First-principles data

tetragonal LaMnCoP2 (space group #119)
functional: r²SCAN
Co–P nearest-neighbor distance: 2.29 Å
Mn–P nearest-neighbor distance: 2.29 Å
La–P nearest-neighbor distance: 3.16 Å